First-principles data

1. 4H-SiC/SiO2 heterostructure formed on the polar faces, Si atom (bonded to 3 C at 1.90 to 1.96 Å and 1 Si at 2.49 Å; 1.9 Å from the defect's centre; 6.4 Å into the 4H-SiC from the interface at the C face (000-1) of 4H-SiC) at a C vacancy (charge -2; 6.4 Å into the 4H-SiC from the interface at the Si face (0001) of 4H-SiC) in a stack: r2SCAN ΔSCF on HSE06 geometries (remark: atoms' shifts narrowly missed their lab check; one small model of the interface; the frozen core made Si's shifts 12% too large in test molecules) Si 2p chemical shift relative to the same atom in the absence of the defect -1.78 eV
2. first intermediate in the aqueous cleavage of the Sn-O bond of Sn(OH)3-OSn(OH)2CH3 (a cluster model of a tin-oxo resist) by HF2⁻, 3 further explicit waters, etchant at 1 mol/L, a path on which the metal first binds the new group; at this point: with the bond whole and a new group other than water on the metal: B3LYP-D4/C-PCM Sn(central)–O(leaving) bond length 2.184 angstrom, length of the new Sn-F bond 2.045 angstrom, bond angle between the newly attached and departing groups 86 degrees
3. bare Mo(110), C atom (bonded to 3 H and C; one of 4 alike) of intact adsorbed Zr(NEtMe)4, coverage 0.65 per nm²: r2SCAN on r2SCAN+rVV10 geometries (remark: a charge-transfer final state, so the main line may lie higher) Q_Bader of C (final state, incl. core-hole charge) -1.12 e, extra electrons in the adsorbate's Bader volumes with the core hole relative to the ground state (overestimate of charge transfer) 0.54
4. amorphous SiO2 bearing free OH, reconstructed and then loaded with 0.7 HF per square nanometre, recoil ejection of F from the surface, kick along the outward normal to the F atom, which has 1 F-Si bond to the surface and is outermost, 1.45 nm² cell at 0 K: r2SCAN molecular dynamics (remark: not checked against measurements; a learned potential made the glass) Eth for recoil ejection 8.28 eV, ratio of the recoil energy threshold to the removal energy with atoms held fixed 1.17
5. amorphous In-Zn oxide (In:Zn = 1:3), Zn atom (bonded to 4 O; 3.99 Å from the defect) at an O vacancy with one H 3.5 Å away (charge -1; as H on metal; the missing O was bonded to 1 In and 3 Zn; the metals nearest to the vacant site are Zn at 1.5 Å, Zn at 2.0 Å, Zn at 2.1 Å, In at 2.1 Å and In at 3.5 Å): r2SCAN meta-GGA (remark: such values missed their lab check; a learned potential made the glass; it may ionize in a larger cell; metals trap two of the electrons, and in HSE06 such forms are almost never as stable as charge +1; the sign means little, as η is near 1) C_Q(⁶⁷Zn) 12.1 MHz, electric field gradient asymmetry parameter 0.98
6. anatase TiO2, yttrium–aluminum complex (Y_Ti–Al_Ti), charge -1, spin 1/2, about Cs symmetry, nucleus: Al with 6 O at 1.85 to 2.03 Å, part of the defect, 2.03 Å from the atom with the most spin: PBEsol on HSE06 geometries (remark: this charge is never the stable one) ²⁷Al quadrupolar coupling constant -4.59 MHz, spin density integrated over the atom's Voronoi cell -0.006 electrons
7. CH3CH2OH* → CH3CH2O* + H* on Cp-precovered Rh(111) (1.9 Cp/nm²), 1.57 nm² cell: RPBE//rev-vdW-DF2 (remark: the reactant is unbound in this method, so this means little) forward barrier Ea,fwd, referenced to the adsorbed reactant 0.83 eV
8. hydroxylated hexagonal La2O3(0001), with 10.0 OH per nm², surface O atom (bonded to H and 2 La, and to Al of the adsorbate; donating an H bond to O; 0.2 Å above the adsorbate-free surface's top heavy atom) beside the adsorbed product of the step O-AlEt2* + H2O → O-AlEt(OH)* + C2H6 (earlier: AlEt3 monomer binds at O-H and loses Et as C2H6), coverage 0.83 per nm²: r2SCAN on r2SCAN+rVV10 geometries (remark: one of several forms of this termination; the surface is metastable, as it has a lower form; the product may have lower forms) ground-state Bader charge of O -1.51 e